Crystal; Space group; Case; Method; Remark; Result
monoclinic CuAuBi2Te6; Cm; [001] axis strained uniaxially by +2.4%; HSE06; -; "theoretical min. direct gap 0.590 eV; strain energy per atom 2.886 meV atom⁻¹; uniaxial stress (+ tensile, − compressive) 1.124 GPa"
cubic Cs2RbCoO6; Fm-3m; -; PET-OMat-S (machine-learned potential); -; lowest optical phonon frequency at Γ (imaginary shown as negative) -191.6 1/cm
Nb4GaC2Sb; P-6m2; at 3 GPa; r2SCAN; -; "a-axis length 3.239 Å; c-axis length 13.15 Å; volumetric mass density 8.161 g cm⁻³; average nearest-neighbor distance ⟨d_NN⟩ 2.357 Å; mean bond length between the Sb site and its 6 nearest neighbours 2.875 Å"
monoclinic K2AuLiTe2; C2/m; -; PBE0-1/3; -; theoretical band-gap energy 3.48 eV
Y4FeRuCo2; Pm; +1.5% biaxial strain in the (010) plane; optB88-vdW; -; net magnetization 0.24 μB per atom
SrBiFeNbO6; R3; -0.75% biaxial strain in the (0001) plane; mBEEF; -; net magnetization 0.40 μB per atom
InGa2; I4/mmm; +3% uniaxial strain along [100]; MS-B86bl; doubtful: the k-mesh, or the interpolation on it, may be too coarse; "density of states within about 0.2 eV of the Fermi energy 0.381 states/eV per atom; mean carrier speed at the Fermi energy 12.29 10⁵ m/s"
hexagonal Pd2Al; P63/mmc; -; PBEsol; -; density of states within about 0.2 eV of the Fermi energy 0.281 states/eV per atom
monoclinic BaTiS4; C2/c; under biaxial strain of +2% in the (100) plane; WC; -; m_e* 2.82 m_e
tetragonal Nb2Mo2AgCu3; P4mm; -; PBEsol; -; average volume per atom 14.9 Å³ per atom
BaSrAgAs; F-43m; -; HLE17; -; "m_h* (harmonic average over directions) 0.296 m_e; median optical transition energy 1.415 eV"
cubic Cs3VTe4; I-43m; -; LDA; -; lowest optical phonon frequency at Γ (imaginary shown as negative) 27.49 1/cm
monoclinic Hf2Zr2S5Te3; Pm; [001] axis strained uniaxially by -1.2%; HSE06+D3(BJ); -; density of states within about 0.4 eV of the Fermi energy 0.100 states/eV per atom
TiMnO4; P21/c; -; WC; -; maximum site-projected spin moment 2.505 μB
orthorhombic VFeCoNi; Pmmm; fixed VRuCoNi cell; LDA; doubtful; M_orb for the most magnetic atomic species 0.052 μB
orthorhombic Ge2H6O2S; Cmcm; -2.25% [010] uniaxial strain, lateral dimensions fixed; PBEsol+D3(BJ); -; m_h* (harmonic average over directions) 1.397 m_e